Simulation summary

Cs3Sr2MgBi3 (Cmme, No. 67) / r2SCAN+rVV10 / density 5.00 g/cm³ / cohesive energy 2.55 eV/atom
HgCdSe2 (P-4m2, No. 115) / DFT (r2SCAN) / density 6.70 g/cm³ / energy above competing phases 7 meV/atom / cohesive energy 2.15 eV/atom
silver(III) fluoride (C2221, No. 20) / DFT (r2SCAN) / density 4.88 g/cm³ / energy above competing phases 28 meV/atom / cohesive energy 2.51 eV/atom
Ag2TeS3 (Cc, No. 9) / r2SCAN+rVV10 / density 5.28 g/cm³ / energy above competing phases 35 meV/atom / cohesive energy 3.06 eV/atom